First-principles data

We ran r2SCAN with semicore states on an O atom (bonded to 1 In and 2 Ga at 1.84 to 2.15 Å) in amorphous InGaZnO₄ generated with a cooling rate of 3 K/ps (pristine structure from quench run 8) (remark: such values missed their lab check; a learned potential made the glass) and found that its ¹⁷O C_Q is 2.46 MHz.